{"formula": "SiMe3(NMe2) adsorbed on 4H-SiC(0001), with one OH on each top Si atom", "case": "coverage 1.02 per nm², intact", "xc": "r2SCAN+rVV10", "remark": "an idealized termination", "surface deformation energy [eV]": 0.14, "adsorbate deformation energy [eV]": 0.06, "interaction energy between the deformed adsorbate and the deformed surface [eV]": -0.83, "adsorption energy contribution from nonlocal vdW correlation [eV]": -0.44}
{"formula": "Ti(OMe)4 adsorbed on Si(100)-(2×1), with one Cl on each dimer atom", "case": "undissociated, 0.85 molecules/nm²", "xc": "r2SCAN+rVV10", "remark": "at best metastable, as a reacted form is lower in r2SCAN+rVV10", "surface deformation energy [eV]": 0.00, "adsorbate deformation energy [eV]": 0.03, "interaction energy between the deformed adsorbate and the deformed surface [eV]": -0.54, "adsorption energy contribution from nonlocal vdW correlation [eV]": -0.35}
{"formula": "Si2Cl6 adsorbed on unsupported graphene", "case": "undissociated, 0.77 molecules/nm²", "xc": "r2SCAN+rVV10", "surface deformation energy [eV]": 0.00, "adsorbate deformation energy [eV]": 0.07, "interaction energy between the deformed adsorbate and the deformed surface [eV]": -0.54, "adsorption energy contribution from nonlocal vdW correlation [eV]": -0.39}
{"formula": "AlHMe2 adsorbed on α-cristobalite SiO2(101) with 4.9 single silanols per nm²", "case": "undissociated, 0.61 molecules/nm²", "xc": "r2SCAN+rVV10", "surface deformation energy [eV]": 0.38, "adsorbate deformation energy [eV]": 0.30, "interaction energy between the deformed adsorbate and the deformed surface [eV]": -2.02, "adsorption energy contribution from nonlocal vdW correlation [eV]": -0.20}